According to B2GP-PLYP-D3(BJ)//ωB97X-D3(BJ), the gas-phase dissociative electron attachment e⁻ + HfCl3(OPh) → HfCl2(OPh) + Cl⁻ (remark: not checked against measurements) has a thermochemical threshold energy at 0 K of 1.81 eV. According to r2SCAN-D4//ωB97X-D3(BJ), the gas-phase dissociative ionization e⁻ + Zr(CF3)(OMe)3 → Zr(OMe)3 + CF3⁺ + 2 e⁻ (remark: not checked against measurements) has a thermochemical threshold energy at 0 K of 12.15 eV.